Computed values

PbCd<sub>2</sub>Se<sub>2</sub>Te in P3m1, No. 156
functional: LDA
volume: 32 Å3/atom

Co<sub>8</sub>W<sub>2</sub>NbTa in P3m1, No. 156, [1-100] axis strained uniaxially by -3%
functional: r2SCAN
a-axis length: 4.580 Å
lattice parameter c: 7.694 Å
crystallographic density D<sub>x</sub>: 12.97 g/cm³
avg. NN distance r<sub>NN</sub>: 2.407 Å
minimum first-shell coordination distance d<sub>min</sub> of Ta: 2.631 Å
first-shell Ta bond distance (max.): 2.893 Å

LaCoIr in Imma, at 10 GPa
functional: LDA
volume: 16 Å3/atom

CuAsS4 in C2/m
functional: r2SCAN+D3(BJ)
mean first-shell distance at the S site: 2.347 Å